First-principles data

ωB97M-V//r2SCAN+rVV10 predicts that SiMe4 adsorbed on Si(100)-(2×1), with one NH2 and one H on each dimer, and every NH2 on the same side of the row (coverage 0.85 per nm², intact) (remark: not checked against measurements) has an adsorption energy (negative if bound) of -0.42 eV. RPBE-D3//r2SCAN+rVV10 gives CO on unpassivated GaP(110) (coverage 0.80 per nm², intact) (remark: the same calculation in r2SCAN+rVV10 missed its lab check) an adsorption energy (negative if bound) of -0.35 eV. rev-vdW-DF2 gives CH3 adsorbed on Mo(110) precovered with 2.9 (CH3)3CN per nm² (1.75 nm² cell) (remark: this method missed its lab check on clean surfaces) an adsorption energy (negative if bound) of -2.55 eV. HSE06-D3//r2SCAN+rVV10 gives NF3 adsorbed on bare β-Si3N4(0001) (coverage 0.67 per nm², intact) (remark: not checked against measurements; the surface is metastable, as it has a lower form; at best metastable, as a reacted form is lower in r2SCAN+rVV10) an adsorption energy (negative if bound) of -0.58 eV. r2SCAN+rVV10 gives AlEt3 adsorbed on bare bixbyite In2O3(111) (coverage 0.56 per nm², intact) (remark: not checked against measurements; counts from the monomer, though the vapour can be largely dimers; at best metastable, as a reacted form is lower in r2SCAN+rVV10) an adsorption energy (negative if bound) of -2.61 eV. rev-vdW-DF2 predicts that atomic Cl on PF3-precovered (4.3 nm⁻²) Co/Si-terminated CoSi(100) (1.17 nm² cell) (remark: this method missed its lab check on clean surfaces) has an adsorption energy (negative if bound) of -3.43 eV and a change in adsorption energy from the clean surface (positive if weaker) of 0.02 eV. RPBE//rev-vdW-DF2 predicts that atomic F adsorbed on Si-terminated C54-TiSi2(111) precovered with 13.2 F per nm² (1.36 nm² cell) (remark: the same calculation in rev-vdW-DF2 missed its lab check on clean surfaces; the surface itself rearranges; the layer rearranges into a lower form than its reference; the layer has a lower arrangement that the search missed; the search may have missed a lower arrangement of the layer; may include a further rebuilding of the surface; the layer is metastable) has an adsorption energy (negative if bound) of -5.18 eV. HSE06-D3//r2SCAN+rVV10 predicts that octafluorocyclobutane adsorbed on chlorinated monoclinic HfO2(-111), with 2.3 terminal Cl and 6.9 bridging Cl per nm² (coverage 0.76 per nm², intact) (remark: not checked against measurements) has an adsorption energy (negative if bound) of -0.32 eV.